{"formula": "Sn₂RhY₂", "sg": "C2/m", "xc": "r2SCAN meta-GGA", "absorptive part of the interband relative permittivity at 3 eV": 11, "absorptive part of the interband relative permittivity at 5 eV": 8.8}
{"formula": "La2RhCuGe2", "sg": "P-6m2", "xc": "r2SCAN meta-GGA", "absorptive part of the interband relative permittivity at 0.5 eV": 34, "absorptive part of the interband relative permittivity at 0.75 eV": 41, "absorptive part of the interband relative permittivity at 1 eV": 48, "absorptive part of the interband relative permittivity at 1.25 eV": 22, "absorptive part of the interband relative permittivity at 1.5 eV": 21, "absorptive part of the interband relative permittivity at 2 eV": 8.1}
{"formula": "ScNiB4", "sg": "Pbam", "xc": "r2SCAN meta-GGA", "absorptive part of the interband relative permittivity at 0.5 eV": 58, "absorptive part of the interband relative permittivity at 0.75 eV": 46, "absorptive part of the interband relative permittivity at 1 eV": 25, "absorptive part of the interband relative permittivity at 1.25 eV": 18, "absorptive part of the interband relative permittivity at 1.5 eV": 14, "absorptive part of the interband relative permittivity at 2 eV": 13}
{"formula": "Zr4NS", "sg": "I41md", "xc": "r2SCAN meta-GGA", "absorptive part of the interband relative permittivity at 0.5 eV": 41, "absorptive part of the interband relative permittivity at 0.75 eV": 29, "absorptive part of the interband relative permittivity at 1 eV": 26, "absorptive part of the interband relative permittivity at 1.25 eV": 22, "absorptive part of the interband relative permittivity at 1.5 eV": 20, "absorptive part of the interband relative permittivity at 2 eV": 20}
{"formula": "Co₄ZnCu₃O₁₂", "sg": "Im3̄", "xc": "r2SCAN+U", "absorptive part of the interband relative permittivity at 0.5 eV": 1.1, "absorptive part of the interband relative permittivity at 0.75 eV": 0.79, "absorptive part of the interband relative permittivity at 1 eV": 1.1, "absorptive part of the interband relative permittivity at 1.25 eV": 3.2, "absorptive part of the interband relative permittivity at 1.5 eV": 3.8, "absorptive part of the interband relative permittivity at 2 eV": 5.6}
{"formula": "Y₈AsTe₄S₃", "sg": "R3̄m", "xc": "r2SCAN+rVV10", "absorptive part of the interband relative permittivity at 0.5 eV": 66, "absorptive part of the interband relative permittivity at 0.75 eV": 41, "absorptive part of the interband relative permittivity at 1 eV": 13, "absorptive part of the interband relative permittivity at 1.25 eV": 7.0, "absorptive part of the interband relative permittivity at 1.5 eV": 7.0, "absorptive part of the interband relative permittivity at 2 eV": 12}
{"formula": "Cd₁₆Au₇Na₆", "sg": "Fm3̄m", "xc": "r2SCAN meta-GGA", "absorptive part of the interband relative permittivity at 0.5 eV": 130, "absorptive part of the interband relative permittivity at 0.75 eV": 72, "absorptive part of the interband relative permittivity at 1 eV": 38, "absorptive part of the interband relative permittivity at 1.25 eV": 28, "absorptive part of the interband relative permittivity at 1.5 eV": 27, "absorptive part of the interband relative permittivity at 2 eV": 17}
{"formula": "Zn₂CuMg₂", "sg": "Pmmn", "xc": "r2SCAN meta-GGA", "absorptive part of the interband relative permittivity at 0.5 eV": 93, "absorptive part of the interband relative permittivity at 0.75 eV": 58, "absorptive part of the interband relative permittivity at 1 eV": 41, "absorptive part of the interband relative permittivity at 1.25 eV": 26, "absorptive part of the interband relative permittivity at 1.5 eV": 33, "absorptive part of the interband relative permittivity at 2 eV": 28}